DFT results

formula; system; theory; remark; atomic s spin population ρ_s in the PAW sphere [electrons]; p-electron spin moment of the atom within its PAW sphere [electrons]; l = 2 spin population in the atom's PAW augmentation sphere [electrons]
low-density a-InGaZnO4 (ρ = 5.53 g/cm³); "Zn atom (neighbours O at 1.84 and 1.86 Å; nearest metal Ga at 2.56 Å; 1.8 Å from the defect) at an O vacancy (charge +1; the missing O was bonded to 2 Ga and 2 Zn; nearest metals Zn at 1.8 Å, Ga at 2.1 Å, Ga at 2.4 Å, Zn at 2.6 Å and Ga at 3.1 Å)"; r2SCAN; "a learned potential made the glass; this form is never the stable one in HSE06"; 0.041; 0.061; 0.032